First-principles data

According to r²SCAN, the (010) face of monoclinic As1 Ga2 P1 in No. 11 (17.6 Å thick film) has a VBM depth below vacuum of 5.03 eV.

At the r2SCAN+rVV10 level, monoclinic Cs1 O8 P2 Ta1 in No. 12 shows a calculated largest Eg near the Fermi energy of 3.971 eV and a calculated electronic gap between occupied and empty levels of 3.971 eV.

According to r2SCAN+D4, a Se_I center in orthorhombic Bi1 I1 O2 Ra1 in No. 63 (1/8 substitution) has a calculated largest Eg near the Fermi energy of 2.503 eV and a calculated electronic gap between occupied and empty levels of 0.658 eV.

At the HSE level, a Zn_Cu center in rhombohedral Ba2 Cu2 Rh1 in No. 166 (1/14 substitution) shows a mean density of states in a window of roughly ±0.4 eV centred on EF of 0.612 states/eV per atom.

At the BEEF-vdW level, the (100) face of triclinic Au2 Cu13 in No. 2 (10.7 Å thick film) (remark: doubtful: it includes the strain energy of another functional's geometry) shows a surface energy per unit area of 1.43 J/m2.

According to rSCAN, a neutral V_Pb center in orthorhombic Pb1 Sn2 Te3 in No. 71 (calculated in a cell of 30 atoms) has a calculated largest Eg near the Fermi energy of 0.489 eV and a calculated electronic gap between occupied and empty levels of 0.000 eV.

At the r²SCAN level, a neutral Mg_Pd center in hexagonal Au1 Ga3 Mg3 Pd2 in No. 189 (calculated in a cell of 27 atoms) shows an average outward movement of the atoms coordinating the defect site of 0.141 Å and a largest displacement of a host atom of 0.165 Å.

At the DD-r2SCANH level, Sb substituting for S in GaSF in Pnnm (1 in 8) shows a calculated largest Eg near the Fermi energy of 2.357 eV, a calculated electronic gap between occupied and empty levels of 2.357 eV, a M_tot per cell of 1 Bohr magnetons and a largest local magnetic moment (spin contribution) of 0.556 Bohr magnetons.

At the HSE level, the (010) face of monoclinic Ge3 Sn2 Te5 in No. 8 (6.4 Å thick film) shows a conduction band minimum below the vacuum level of 4.15 eV.

At the PET-OMAD-S (machine-learned potential) level, the (001) face of tetragonal Ti1 W2 in No. 139 (19.0 Å thick film) shows a surface energy per unit area of 4.45 J/m2.

At the HSE level, the (11-20) surface of ScBN2 in P3m1 (9.1 Å film) shows a surface energy per unit area of -2.17 J/m2.

At the HSEsol level, the (112̄0) face of rhombohedral Ac1 Na1 Po2 in No. 166 (12.0 Å thick film) shows a calculated lowest direct band-gap energy E_dir of 1.620 eV.

At the GGA-PBEsol level, a Re_Mn center in cubic Ge6 Ir7 Mn4 in No. 229 (1/8 substitution) (remark: not the ground state) shows a ΔE_sub of 1.22 eV.

According to vdW-DF2, a neutral V_Ag center in monoclinic Ag2 Al7 La2 Sr1 in No. 12 (36-atom supercell, elemental reference states) (remark: doubtful: it includes the strain energy of another functional's geometry) has a formation energy E_f of 0.40 eV.

According to GGA-PBEsol, a neutral Cd vacancy in CsAuCdSe2 in C2/m (30-atom cell) (remark: doubtful: the moment doesn't fit the electron count, so bands are partly filled on this k-mesh) has a M_tot per cell of 1.167 Bohr magnetons and a largest local magnetic moment (spin contribution) of 0.183 Bohr magnetons.

According to HSE, a neutral Nb_Ta center in tetragonal C2 Nb1 Ta1 in No. 129 (calculated in a cell of 32 atoms) has a mean density of states in a window of roughly ±0.4 eV centred on EF of 0.277 states/eV per atom.

According to GGA-PBEsol, a neutral Sᵢ center in orthorhombic As1 S2 Y3 in No. 71 (calculated in a cell of 30 atoms) has a mean density of states in a window of roughly ±0.4 eV centred on EF of 0.316 states/eV per atom.

According to LDA, ZrAu2Al in Fm-3m (remark: doubtful) has a mean density of states in a window of roughly ±0.2 eV centred on EF of 0.352 states/eV per atom.

At the PBEsol+SOC level, the (0001) face of rhombohedral Co1 Fe6 in No. 166 (5.7 Å thick film) shows a net magnetic moment μ of 2.50 μB/atom.

At the r²SCAN level, a neutral Cr-on-W antisite (site 2 of 2) in NbW4CrN6 in P-6m2 (48-atom cell) (remark: not the ground state) shows a mean density of states in a window of roughly ±0.4 eV centred on EF of 0.471 states/eV per atom, a spin polarisation in the vicinity of the Fermi level of 26.41 %, a M_tot per cell of 10.32 Bohr magnetons and a largest local magnetic moment (spin contribution) of 2.483 Bohr magnetons.

According to LDA, a neutral V_Pt center in orthorhombic Pt1 S1 Sn1 in No. 29 (24-atom supercell, elemental reference states) (remark: doubtful: it includes the strain energy of another functional's geometry) has a formation energy E_f of 2.99 eV.

At the r²SCAN level, the (110) face of monoclinic C5 Ta2 Zr4 in No. 12 (9.3 Å thick film) shows an average nearest-neighbor distance ⟨dNN⟩ of 2.165 Å, a z_max − z_min of the slab's atomic positions of 8.416 Å and a shortest nearest-neighbor distance of 2.038 Å.

At the PET-OMat-S (machine-learned potential) level, monoclinic C4 Mo1 Si3 in No. 8 shows a bulk elastic modulus of 198 GPa.

At the HSE level, a neutral Al_Nb center in orthorhombic Al3 Nb1 Ti2 in No. 65 (calculated in a cell of 36 atoms) shows a mean density of states in a window of roughly ±0.4 eV centred on EF of 0.456 states/eV per atom.

According to r²SCAN, orthorhombic As6 Cs2 K1 Rb1 in No. 42 has an E_form of -0.57 eV atom⁻¹.

At the r²SCAN level, a Cu_Ni center in tetragonal Al2 Fe1 Ni1 in No. 123 (1/8 substitution) shows a mean density of states in a window of roughly ±0.4 eV centred on EF of 0.542 states/eV per atom.

According to HSE, a freestanding sheet of Cu1 I1 has a VBM depth below vacuum of 5.58 eV.

According to PBEsol+DMFT, monoclinic Co3 Fe2 Pt4 in No. 12 has a calculated band gap of 0.00 eV.

At the GGA-PBEsol level, a Pb_Ga center (11-fold site) in hexagonal Ga3 Rh1 Ti2 in No. 194 (1/18 substitution) shows a mean density of states in a window of roughly ±0.4 eV centred on EF of 0.595 states/eV per atom.

At the GGA-PBEsol level, tetragonal Ag1 As2 Sc1 in No. 129 shows a softest optical mode frequency at q = 0 (negative if unstable) of 57.80 cm⁻¹.

At the HISS level, the (101) face of tetragonal Mo1 O6 V2 in No. 136 (8.1 Å thick film) shows a calculated band gap of 0.61 eV.

At the r²SCAN level, the (112̄0) face of Gadox (Gd₂O₂S) (7.6 Å thick film) shows a largest local magnetic moment (spin contribution) of 6.902 Bohr magnetons.